Q: What does r²SCAN molecular dynamics give for the recoil ejection of Al from the surface of bare α-Al2O3(0001) (kick 50° from the outward normal at a random open azimuth to the Al atom, which has 3 Al-O bonds to the surface and is outermost, 1.37 nm² cell at 0 K) (remark: not checked against measurements; it probably has to squeeze past another atom; a weaker kick sends it skimming sideways, and might free it in the end; from the kinematics of one elastic head-on hit from behind, so not a sputtering threshold)?
A: The He ion energy at which the maximum energy transfer equals the threshold recoil energy is 52.0 eV, the Ne ion energy at which the maximum energy transfer equals the threshold recoil energy is 23.9 eV, the Ar ion energy at which the maximum energy transfer equals the threshold recoil energy is 24.3 eV, the Kr ion energy at which the maximum energy transfer equals the threshold recoil energy is 31.7 eV, the Xe ion energy at which the maximum energy transfer equals the threshold recoil energy is 41.4 eV and the minimum electron kinetic energy needed to reach the recoil threshold is 234 keV.

Task: estimate the r²SCAN molecular dynamics result for the recoil ejection of H from the surface of initially bare amorphous HfO$_{2}$ surface modified by 10.0 added HF per nm² (H bonded to 1 surface F atom and 2.12 Å lower than the highest atom, initial velocity along the outward normal, 1.19 nm² supercell, T = 0 K) (remark: not checked against measurements; a weaker kick sends it skimming sideways, and might free it in the end; a learned potential made the glass; from the kinematics of one elastic head-on hit from behind, so not a sputtering threshold).
Answer: He ion energy at which the maximum energy transfer equals the threshold recoil energy 11.7 eV, Ne ion energy at which the maximum energy transfer equals the threshold recoil energy 41.4 eV, Ar ion energy at which the maximum energy transfer equals the threshold recoil energy 78.2 eV, Kr ion energy at which the maximum energy transfer equals the threshold recoil energy 160 eV, Xe ion energy at which the maximum energy transfer equals the threshold recoil energy 248 eV and minimum electron kinetic energy needed to reach the recoil threshold 3.44 keV

Task: estimate the r²SCAN molecular dynamics result for the recoil ejection of Si from the surface of restructured bare β-Si$_{3}$N$_{4}$(0001) surface (Si knocked outward at 0° to the surface normal, starting 0.61 Å below the highest atom, 4 Si-N bonds to the substrate, 1.50 nm² supercell at 0 K) (remark: not checked against measurements; a weaker kick sends it skimming sideways, and might free it in the end; from the kinematics of one elastic head-on hit from behind, so not a sputtering threshold).
Answer: He ion energy at which the maximum energy transfer equals the threshold recoil energy 44.1 eV, Ne ion energy at which the maximum energy transfer equals the threshold recoil energy 19.8 eV, Ar ion energy at which the maximum energy transfer equals the threshold recoil energy 19.9 eV, Kr ion energy at which the maximum energy transfer equals the threshold recoil energy 25.6 eV, Xe ion energy at which the maximum energy transfer equals the threshold recoil energy 33.2 eV and minimum electron kinetic energy needed to reach the recoil threshold 205 keV